Task: estimate the r2SCAN result for D019 CdMg3.
Answer: electrical resistivity due to phonon scattering at room temperature along the least resistive direction 6.29 μΩ-cm

Task: estimate the r2SCAN result for hexagonal ZnMg3 [P63/mmc, No. 194].
Answer: electrical resistivity due to phonon scattering at room temperature along the least resistive direction 7.00 μΩ-cm